Simulation summary

Stillinger-Weber (force field) gives an isolated sheet of MoSTe (biaxial strain ε∥ = +1.5%) an energy relative to the unstrained cell of 4.357 meV/atom and a mean in-plane stress, positive in tension of 1.371 N/m.
rigid-ion Morse (force field) gives Ti3Sr2BaO9 [P-3m1] (-2% biaxial strain parallel to (0001)) an energy relative to the unstrained cell of 12.27 meV/atom and a mean in-plane stress, positive in tension of -8.261 GPa.
MACE-MPA-0 (machine-learned potential) gives LiNbO3-type zinc metastannate ([11-20] axis strained by +2%, remaining dimensions unchanged) an energy relative to the unstrained cell of 4.077 meV/atom and a uniaxial stress, positive in tension of 5.508 GPa.
DFT-PBEsol gives cubic double perovskite BYNO (-0.75% biaxial strain parallel to (110)) an energy relative to the unstrained cell of 1.474 meV/atom and a mean in-plane stress, positive in tension of -2.176 GPa.
SevenNet-0+D3(BJ) (machine-learned potential) gives gold(I) bromide [P4_2/ncm] (+1.6% biaxial strain parallel to (001), zero out-of-plane strain) an energy relative to the unstrained cell of 2.143 meV/atom and a mean in-plane stress, positive in tension of 0.721 GPa.
DFT (LDA) predicts that Bi2Sb2S3Te3 [R3m] (+3% biaxial strain parallel to (001), zero out-of-plane strain) has an energy relative to the unstrained cell of 17.96 meV/atom and a mean in-plane stress, positive in tension of 3.248 GPa.
PET-OMat-S (machine-learned potential) predicts that an isolated sheet of BiSbSeTe2 (biaxial strain ε∥ = +1%) has an energy relative to the unstrained cell of 1.328 meV/atom and a mean in-plane stress, positive in tension of 0.650 N/m.
GFN1-xTB (tight binding) gives Ga3In3As5Sb [Cm] (+0.75% [010] uniaxial strain) an energy relative to the unstrained cell of 0.210 meV/atom and a uniaxial stress, positive in tension of 0.363 GPa.